Simulation summary

At the one-shot HSE06 on r2SCAN+rVV10 orbitals and geometries level, a free-standing HfO2 slab (parent phase: polar orthorhombic Pca21, orientation: (100), cation layers: 6) (polar c axis, 1 NH substituting for O per face in a 25 Å² surface cell) (remark: not checked against measurements; the bare film is only metastable) shows a substitution energy relative to the clean slab, per O replaced by NH, with NH3 as reactant and H2O as by-product (negative if exothermic) of 0.984 eV. According to r2SCAN on r2SCAN+rVV10 geometries, a free-standing (001) film of 8 cation layers cut from polar orthorhombic (Pca21) Hf0.5Zr0.5O2 (polar axis c, Hf and Zr in alternate planes, with 2 H2O taken up on each face and 1 × (H⁺ taken off on the positive face and H⁺ added on the negative face) per 26 Å² cell) (remark: not checked against measurements; rough, as the bare film leaves this phase) has a change in total energy per cell when the adsorbate-free film takes up H2O (negative if stabilizing) of -5.590 eV. At the r2SCAN+rVV10 level, a free-standing ZrO2 slab (parent phase: polar orthorhombic Pca21, orientation: (001), cation layers: 6) (polar c axis, 1 O replaced by N on the positive surface and as many H⁺ adsorbed on the negative surface per 27 Å² cell) (remark: not checked against measurements; rough, as the bare film leaves this phase) shows a ΔE per added surface charge pair vs. the bare slab (NH3 consumed, H2O released, ΔE < 0 is favorable) of 2.746 eV.